DFT results

Compound & Space group & Case & Theory & Calculated direct gap E$_g$,dir [eV] & experimental value \\
\hline
CuP2SbSe6 & P-31c & +1.6% biaxial strain in the (11-20) plane, other dimensions held & PBE0 & 2.318 & - \\
Ga$_2$PAs & P3m1, #156 & (10$\bar{1}$0) biaxial strain, ε = -3% & HSE06@PBE & 1.262 & GaP0.5As0.5 (alloy, F-43m): smallest direct gap 2.04 eV (polycrystal, 1e+17 carriers per cm³, 300 K, electroreflectance) \\